First-principles data

formula, space group, functional, ε1 at 633 nm, imaginary relative permittivity (2nk) at 633 nm
Eu₃CdO, #221, r²SCAN+rVV10, 1.0, 10
Ni₅Rh₂Cu, #139, r2SCAN, -18, 24
Pd₆Ge₂S, #189, r2SCAN, -5.5, 24
cubic BaNbO₃, -, r2SCAN, -0.95, 0.29
YbNi₄P₂, #136, r2SCAN, -3.9, 14
MgAg₂Ga, #225, r2SCAN, 5.5, 26
SrRh₂As₂, #129, r2SCAN, -3.6, 11
SrNiRhGe₂, #129, r2SCAN, -5.2, 15
ScIrPtIn, #119, r2SCAN, 2.6, 20
YCu₂Zn₂, #129, r2SCAN, -14, 7.1
Ti₂PtCuGa₂, #187, r2SCAN, 1.2, 22
Pd₃Cu₃In₂, #47, r2SCAN, -9.1, 14
Ni₅SiBi, #123, r2SCAN, -7.1, 17
Nb₃Pt₂N, #213, r2SCAN, 1.3, 25
CaPtAl₄, #63, r2SCAN, -4.6, 19
Sc₃Cu₄Ge₂, #189, r2SCAN, 5.1, 20
Sc₃GaC, #221, r2SCAN, 14, 14
MgPdAg₂, #123, r2SCAN, -14, 8.5
MgNi2IrC, P4/mmm, r2SCAN, 1.3, 18
V₅Cr₄Pd, #123, r2SCAN, 13, 22
SrLa₃Ni, #221, r2SCAN, -5.5, 14
Ca₂IrCu₃, #166, r2SCAN, -4.1, 26
La₃TiP₅, #193, r2SCAN, 9.5, 16
CaFe₂Si₂, #139, r2SCAN, 2.3, 18